* polar orthorhombic (Pca21) ZrO2 with Zn on 3.12% of the cation sites and compensating vacancies on 1.56% of the O sites, stress-free, one Zr31ZnO63 SQS, monodomain, 1 = long axis, 3 = polarization direction with fluorite as the nonpolar reference: r²SCAN+rVV10 (remark: not checked against measurements) elastic modulus C44 80 GPa, elastic modulus C55 79 GPa, elastic modulus C66 114 GPa